r²SCAN run on amorphous InGaZnO4 (cooled at 3 K/ps), Zn atom (bonded to 4 O; 2.90 Å from the defect) at an O vacancy holding two H (charge +2; as one H on metal and a hydroxyl; the missing O was bonded to 1 In, 1 Ga and 1 Zn; nearest metals In at 2.0 Å, Ga at 2.0 Å, Zn at 2.5 Å, Zn at 2.9 Å and Ga at 2.9 Å) (remark: such values missed their lab check; a learned potential made the glass) finished: quadrupole coupling C_Q of ⁶⁷Zn = 25.5 MHz, field-gradient asymmetry η = 0.49